- trigonal Mg₂TaN₂ in No. 164: r2SCAN+rVV10 work of adhesion to Mg(0001) by r2SCAN+rVV10 1.64 J/m², wetting ratio with Mg(0001) by r2SCAN+rVV10 1.16